* SiO2 on diamond(111), mean line of the regular Si atoms inside the amorphous SiO2 in a stack: HSE06 ΔSCF (remark: one small model of the interface) core-level Si 2p binding energy (from the valence band maximum of diamond, calibrated to one measured line) 103.09 eV